Simulation summary

GGA-PBEsol run on Os₂Y in P6₃/mmc, on the lattice of ZrOs2 finished: mean distance to the closest neighbouring atom = 2.703 Å, average nearest-neighbor distance at the 16-coordinate Y site = 3.073 Å
r²SCAN run on CdPb2S2Se in I4/mmm, on the lattice of MgPb2S2Se finished: mean distance to the closest neighbouring atom = 2.795 Å, average nearest-neighbor distance at the 6-coordinate Cd site = 2.844 Å
GGA-PBEsol run on ordered Ti₀.₅Zr₀.₅N in P6̄m2, on the lattice of HfZrN2 finished: mean distance to the closest neighbouring atom = 2.248 Å, average nearest-neighbor distance at the 6-coordinate Ti site = 2.230 Å
r²SCAN run on PbHCl in P4/nmm, on the lattice of PbFCl finished: mean distance to the closest neighbouring atom = 2.670 Å, average nearest-neighbor distance at the 4-coordinate H site = 2.448 Å
GGA-PBEsol run on W₂BSi in P6̄m2, on the lattice of W2CSi finished: mean distance to the closest neighbouring atom = 2.295 Å, average nearest-neighbor distance at the 6-coordinate B site = 2.222 Å
PBE+D3(BJ) run on AlGaO₃ in R3m, +1% biaxial strain in the (0001) plane, other dimensions held finished: mean distance to the closest neighbouring atom = 1.869 Å, shortest bond length from Ga to its first coordination sphere = 1.846 Å, longest Ga–neighbour distance in the first coordination sphere = 1.849 Å
GGA-PBEsol run on gamma-TiAl in P4/mmm, +3% biaxial strain in the (001) plane, other dimensions held finished: mean distance to the closest neighbouring atom = 2.868 Å, shortest bond length from Al to its first coordination sphere = 2.868 Å, longest Al–neighbour distance in the first coordination sphere = 2.878 Å
r²SCAN run on Cu₂BaSe₂ in I4/mmm, on the lattice of BaCu2S2 finished: mean distance to the closest neighbouring atom = 2.592 Å, average nearest-neighbor distance at the 4-coordinate Se site = 2.433 Å